Calculated properties

* MgZnTe2 in P-4m2, Zn vacancy: r2SCAN+rVV10 with HSE06 band edges (remark: further charges may be stable) unpaired electron number in the q = +2 state 0.00, unpaired electron number in the q = -1 state 1, unpaired electron number in the q = -2 state 0.00
* Mg2SeS in R-3m, Co_{Mg}, in the growth that favours it most: r2SCAN with HSE06 band edges E_form (EF at midgap) 0.62 eV
* GaTaF6 in Fm-3m, (1 1 0) surface plane, top layer 2 F, then GaTaF2: r²SCAN outward relaxation of surface F atoms relative to the slab center -0.22 Å
* NaErS₂ in #166, Fe dopant on an Er site, Δμ at the growth limit of lowest defect ΔHf: r2SCAN with HSE06 band edges E_form (EF at midgap) 0.90 eV
* β-Si3N4 in P63/m, P_{Si}-V_{Si} associate: r²SCAN (remark: the host may rearrange around P_Si–v_Si(+1); P_Si–v_Si can rearrange into a lower defect; v_Si can rearrange into a lower defect) pair binding energy (positive = bound) for (P_{Si}–V_{Si})^{•} formed from P_{Si}^{•} + V_{Si}^{×} 0.73 eV
* Ba3Sr4O7 in Immm, (1 0 7) surface plane, top layer O, then Ba3Sr4O5, from the bulk band edges: HSE E_vac − E_VBM 3.99 eV
* Ba2GeO4 in P21/c, V_{Ge}: r2SCAN with HSE06 band edges (remark: further charges may be stable) transition level (0/2-) above Ev 2.77 eV, transition level (0/2-) below Ec 3.06 eV, transition level (3-/4-) above Ev 3.36 eV, transition level (3-/4-) below Ec 2.46 eV
* BiMg2O2(PO4) in Pnma, Mg_{Bi}: r2SCAN with HSE06 band edges zero-phonon line for electron capture in charge state 0 3.57 eV, relaxation energy E_rel (electron capture, initial charge 0) 1.11 eV, mean phonon energy Eph for capture of an electron by the 0 charge state 59 meV, Huang–Rhys factor (lower bound) for electron capture in the 0 charge state 18.7, classical barrier for electron capture by multiphonon emission at a center of charge 0 1.36 eV, PL peak position for radiative electron capture by the 0 charge state 2.46 eV
* Y2MoO6 in C2/c: r²SCAN ΔHf -3.21 eV/atom
* Cu2Cd0.5Mn0.5SiS4 in Pmn21, chemically disordered alloy: r²SCAN enthalpy of mixing 1.2 meV atom⁻¹, interaction parameter Ω 0.038 eV per shared site, net spin magnetization 0.00 μ_B/atom, ρ_calc 4.06 g/cm³, relative excess volume V^E/V_Vegard 0.0 %
* Ruddlesden–Popper Ba3Zr2O7, V_{Zr}: r2SCAN with HSE06 band edges (remark: further charges may be stable) transition level (3-/4-) above Ev 1.95 eV, transition level (3-/4-) below Ec 2.74 eV
* α-CoV2O6 in C2/m, (0 0 1) surface plane, top layer O, then V: r2SCAN+U tensile surface stress τ averaged over in-plane directions 3.8 N/m
* Ge3As2Te6 in R-3m, (0001) surface plane, top layer Te, then As, from the bulk band edges: r2SCAN+rVV10 E_vac − E_CBM 4.24 eV
* Al5C3N in P63/mmc, (10-10) surface plane, top layer Al3C2, then Al4C2N2: r²SCAN surface energy σ 1.82 J/m^2
* La3YO6 in R-3, (14-50) surface, ending in O over LaO: r²SCAN position of filled surface states above the valence band edge 0.70 eV, offset of the empty surface band minimum below the bulk CBM 0.90 eV, tensile surface stress τ averaged over in-plane directions 0.3 N/m
* SrCu2(BO3)2 in I4/mcm, (1 1 2) surface plane, top layer O (out of 3 O), then B, 2 O, Cu, 2 O (out of 3 O) and Sr2Cu2B2O2: r²SCAN calculated surface gap 0.48 eV